Calculated properties

## trigonal CdZn₄O₅ in P3m1
DD-r2SCANH with spin-orbit coupling results
DD-r²SCANH Eg(min. direct) − Eg(fundamental): 0.00 eV

## GeSiO4 in I-4
DD-r2SCANH with spin-orbit coupling results
DD-r²SCANH Eg(min. direct) − Eg(fundamental): 0.09 eV

## monoclinic K₃Cd₂SbO₆ in C2/m
DD-r2SCANH with spin-orbit coupling results
DD-r²SCANH Eg(min. direct) − Eg(fundamental): 0.17 eV

## orthorhombic cuprous sulfate (Cu₂SO₄) in Fddd
DD-r2SCANH with spin-orbit coupling results
DD-r²SCANH Eg(min. direct) − Eg(fundamental): 0.05 eV

## monoclinic PbZrO₄ in P2/c
DD-r2SCANH with spin-orbit coupling results
DD-r²SCANH Eg(min. direct) − Eg(fundamental): 0.18 eV

## Sr2Zr7O16 in R-3
DD-r2SCANH with spin-orbit coupling results
DD-r²SCANH Eg(min. direct) − Eg(fundamental): 0.17 eV